Calculated properties

formula & symmetry & case & functional & remark & result \\
\hline
K₈Na₃Tl₁₃ & R3̄m & Cs dopant on a K site (CsK) (12-fold site), 1 in 8 & optB88-vdW & doubtful: it includes the strain energy of another functional's geometry & substitution energy 0.21 eV \\
LaPt₅Sb & P1̄ & neutral Sb antisite on the Pt site (SbPt) (site 1 of 5), 42-atom cell & GGA-PBEsol & - & density of states within about 0.4 eV of the Fermi level 0.450 states/eV per atom \\
CaPdNiAl₅ & Imm2 & - & SevenNet-0 (machine-learned potential) & - & volume 17.7 Å³/atom \\
CdAlSbSe & R3m & - & r2SCAN+D4 & - & hole mass (harmonic mean over directions) 0.216 m_e \\